First-principles data

Zr₇HfC₄As (R3m) was studied in DFT-LDA, where its enthalpy of formation equals -0.77 eV per atom.

Within CHGNet 0.3.0 (machine-learned potential), Ni₂LaGe (Cmcm) (+0.8% biaxial strain in the (001) plane) is found to have a cell volume per atom of 18.1 Å³/atom.

La₄N₂O₃ (C2/m) (+0.8% biaxial strain in the (001) plane) was studied in r2SCAN meta-GGA, where its E_strained − E_unstrained equals 0.927 meV per atom and its half-trace of the in-plane stress tensor (compression negative) equals 1.092 GPa.

Within DFT-LDA, LuMoN3 (Ama2) is found to have an enthalpy of formation of -1.17 eV per atom.

Within DFT (PBEsol), Mn₂WV₂ (R3̄m) is found to have a cell volume per atom of 12.4 Å³/atom.

Within HSE06 hybrid DFT, LiLuCl4 (I41/a) (-1.2% biaxial strain in the (100) plane) is found to have a calculated electronic band gap of 6.21 eV.

Ga₂Ag₃ (P3̄m1) was studied in DFT (PBEsol), where its enthalpy of formation equals 0.04 eV per atom.

GaIr₂Mn (Fm3̄m) was studied in r2SCAN meta-GGA, where its elastic stiffness coefficient c12 equals 194.1 GPa, its elastic stiffness coefficient c44 equals 138.4 GPa, its maximum atom-resolved spin moment equals 3.695 Bohr magnetons, its VRH Poisson's ratio equals 0.311, its vL (polycrystal) equals 4.964 km/s and its polycrystalline shear wave velocity equals 2.599 km/s.